Hf5Ru6Ta (Immm) was studied in r2SCAN, where its a equals 4.550 Å, its cell length b equals 6.429 Å and its c equals 13.64 Å.
A neutral Ni vacancy (13-fold site) in Ni6In2C (P4/mmm) (36-atom cell) was studied in r2SCAN, where its DOS near E_F (about ±0.4 eV) equals 0.619 states/eV per atom.